First-principles data

Sn2O(CN2) [Pccn] by HSE06+SOC → ratio of a-axis electrical conductivity to relaxation time at 900 K without doping 2.3e-05 ×10¹⁸ per Ω m s, undoped conductivity σ along lattice vector b divided by scattering time τ at 900 K 3e-05 ×10¹⁸ per Ω m s, intrinsic σ/τ along c at 900 K 1.2e-05 ×10¹⁸ per Ω m s
AlCTi2 MAX phase, neutral vacant Ti site (Vac_Ti), at the Ti-rich extreme by r2SCAN meta-GGA (remark: ends as Al on Ti's site beside a vacancy of Al) → defect formation energy 4.55 eV
MnS2Sn [R-3m] by r2SCAN+SOC → magnetic anisotropy energy density -0.14 MJ/m³, magnetic anisotropy energy (MAE) -0.077 meV per magnetic atom
CaHf4O12Sr3 [Pm], Nb at the Hf position (Nb_Hf), growth environment most conducive to this defect, lattice site 2c (0.49, 0.25, 0.97) by r2SCAN with HSE06 band edges (remark: further charges may be stable) → formation energy with the Fermi level at midgap -0.93 eV
Ta2O5 [Pmmn] by r2SCAN meta-GGA → rms vibrational amplitude of Ta in the a direction at 298 K 0.060 Å, rms displacement of Ta along the b axis at 298 K 0.059 Å, root mean square atomic displacement (Ta, ∥ c, 298 K) 0.053 Å, rms vibrational amplitude of O in the a direction at 298 K 0.101 Å, rms displacement of O along the b axis at 298 K 0.087 Å, root mean square atomic displacement (O, ∥ c, 298 K) 0.081 Å
zirconium trichloride (ZrCl3) [P6_3/mcm] by MS2 → spin moment per Zr atom 0.11 μ_B
LaYIr4Si4 [P4/mmm], 193Ir Mössbauer spectrum by r2SCAN meta-GGA → quadrupolar splitting for Ir -0.81 mm/s, electric field gradient (EFG) Vzz at iridium nuclei -5.27 ×10²¹ V/m², (Vxx − Vyy)/Vzz at the Ir site 0.05
Ag2Al2S6Sn [C2/m], evaluated at temperature T = 300 K by r2SCAN meta-GGA → intragranular κ_lat along the a axis (grain size 100 nm) 2.5 W/m-K, κL ∥ b (within one 100 nm grain) 2.4 W/m-K, lattice thermal conductivity along the c axis within a single 100 nm grain 2.2 W/m-K